GGA-PBEsol run on rock-salt YBi (space group Fm-3m) finished: ΔEf = -0.97 eV per atom; vs experimental value: formation enthalpy -44 kcal/mol (NaCl type)
GGA-PBE run on antiperovskite Ti3AlN finished: near-Fermi-level density of states (DOS, window half-width ≈ 0.4 eV) = 0.948 states/eV per atom, max. Γ phonon freq. (computed cell) = 627.0 cm⁻¹